- SrVNiAs2 [I-4m2], substitutional Pt on the Ni site (Pt_Ni), 1 in every 5 substituted: BLYP density of states within about 0.4 eV of the Fermi level 0.535 states/eV per atom, spin polarisation near the Fermi level 44.08 %, net spin moment of the cell 5.475 μB, largest spin moment on one atom 1.404 μB
- MgSc3Au2 [P4/mmm], neutral Mg-on-Sc antisite (14-fold site), 54-atom cell: vdW-DF-C09 density of states within about 0.4 eV of the Fermi level 0.882 states/eV per atom
- Ti2RhCuAl8 [P4/mmm], substitutional Hg on the Al site (Hg_Al) (next to 5 Al, 2 Rh and 2 Ti), 1 in every 16 substituted: HSE06 hybrid DFT density of states within about 0.4 eV of the Fermi level 0.375 states/eV per atom
- VFe2Pb3 [Cmmm]: r2SCAN meta-GGA density of states within about 0.4 eV of the Fermi level 0.597 states/eV per atom, spin polarisation near the Fermi level 5.38 %, largest spin moment on one atom 2.755 μB
- W [Pm-3n]: HSE06 hybrid DFT density of states within about 0.4 eV of the Fermi level 0.270 states/eV per atom
- Ti2Zn3Al3 [Pmmm], neutral Al monovacancy (V_Al) (site 2 of 3), calculated in a cell of 32 atoms: optB88-vdW (remark: doubtful: the average over energy may be far from the value at the Fermi level itself, and can even change the other way) density of states within about 0.4 eV of the Fermi level 0.452 states/eV per atom
- Ta2Te3, S substituting for Te (site 2 of 3) in a sheet, 1 in 18: r2SCAN+SOC density of states within about 0.4 eV of the Fermi level 0.424 states/eV per atom
- V2MoRu3 [P4/mmm], neutral vanadium antisite on the Ru site (14-fold site), calculated in a cell of 24 atoms: DFT-LDA density of states within about 0.4 eV of the Fermi level 0.905 states/eV per atom
- Y3Cu2Ga9 [C2/m], substitutional Al on the Ga site (Al_Ga) (6-fold site), 1 in every 18 substituted: DFT (PBEsol) density of states within about 0.4 eV of the Fermi level 0.328 states/eV per atom
- Mn2FeB2 [P4/mbm], S substituting for B, 25% S: SCAN density of states within about 0.4 eV of the Fermi level 0.419 states/eV per atom, spin polarisation near the Fermi level 9.54 %, net spin moment of the cell 15.54 μB, largest spin moment on one atom 3.118 μB
- PdAu3Al [C2/m], neutral Pd-on-Au antisite (next to 1 Al, 7 Au and 4 Pd), 30-atom cell: HSE06 hybrid DFT density of states within about 0.4 eV of the Fermi level 0.260 states/eV per atom
- Ta3WS7Se [Cm]: rVV10 density of states within about 0.4 eV of the Fermi level 0.526 states/eV per atom
- CeCr4Mn3O12 [Im-3], neutral Cr antisite on the Mn site (Cr_Mn), calculated in a cell of 40 atoms: HLE17 (remark: not the ground state; doubtful) density of states within about 0.4 eV of the Fermi level 0.186 states/eV per atom, spin polarisation near the Fermi level 99.22 %, net spin moment of the cell 21 μB, largest spin moment on one atom 3.987 μB
- Ti2Mo3Si3 [C2/c], substitutional Ag on the Ti site (Ag_Ti), 1 in every 8 substituted: r2SCAN+rVV10 density of states within about 0.4 eV of the Fermi level 0.582 states/eV per atom
- RhNiCu6 [P4/mmm]: GAM density of states within about 0.4 eV of the Fermi level 0.746 states/eV per atom
- Ni2ZrGe2 [I4/mmm], Zn substituting for Ge, 1 in 10: HSE12s density of states within about 0.4 eV of the Fermi level 0.437 states/eV per atom